First-principles data

According to hybrid DFT (HSE06), the (11-20) surface of Cd2Zn2S3Se in R3m (4.0 Å film) has a valence band maximum below the vacuum level of 6.61 eV. At the DFT (r2SCAN) level, Ru substituting for Ir (site 1 of 2) in Sc4Ir3Ni in I4/mmm, #139 (substituted fraction x = 1/12) shows a substitutional energy of 0.91 eV. At the DFT (PBEsol) level, Cu substituting for Pt (site 2 of 3) in Pt3Al in P4/mbm, #127 (substituted fraction x = 1/24) shows a near-Fermi-level density of states (DOS, window half-width ≈ 0.4 eV) of 0.486 states/eV per atom. According to MACE-MPA-0 (machine-learned potential), TiAu4Zn3 in Cmmm, #65 has a cell volume per atom of 16.5 Å³/atom. At the DFT (r2SCAN) level, CoCu3 in C2/m, #12 shows an a of 8.454 angstrom, a unit-cell parameter b of 2.485 angstrom, a c lattice constant of 4.415 angstrom, a density of 9.065 g cm⁻³, a mean NN distance of 2.485 angstrom and an angle β between the conventional lattice vectors a and c of 99.72 deg. According to HSE12, the (10-10) surface of Mg3N2 in P63/mmc (6.0 Å film) has a conduction band minimum below the vacuum level of 2.44 eV. At the hybrid DFT (HSE06) level, vanadium substituting for Al (11-fold site) in Pt2Al3 in P-3m1, #164 (substituted fraction x = 1/27) shows a near-Fermi-level density of states (DOS, window half-width ≈ 0.4 eV) of 0.176 states/eV per atom, a spin polarization ratio near the Fermi energy of 3.07 %, a M_tot per cell of 2.226 μ_B and a highest spin magnetic moment among all atomic sites of 2.025 μ_B. At the TM level, a neutral O self-interstitial in Y2Sc4O9 in Cm, #8 (30-atom supercell, elemental reference states) (remark: doubtful: it includes the strain energy of another functional's geometry) shows a defect formation enthalpy ΔHf of 0.97 eV. According to DFT (PBEsol), a (10-10) slab of Sc2Hf3N4 in P-3m1, #164 (5.5 Å thick layer) has an E_vac − EF of 3.69 eV. At the hybrid DFT (HSE06) level, GaAlS3 in Pnma shows an a of 9.888 angstrom, a unit-cell parameter b of 3.571 angstrom, a c lattice constant of 11.88 angstrom, a density of 3.054 g cm⁻³, a mean NN distance of 2.298 angstrom and a shortest interatomic distance of 2.277 angstrom. At the hybrid DFT (HSE06) level, a film, in (110) orientation, of MgScZr2 (thickness ≈ 9 Å, Cd substituted for the outermost Mg) shows a near-Fermi-level density of states (DOS, window half-width ≈ 0.2 eV) of 1.021 states/eV per atom. According to hybrid DFT (HSE06), a (100) slab of AmOCl in P4/nmm, #129 (7.9 Å thick layer) has a net magnetization of 2.00 μ_B/atom.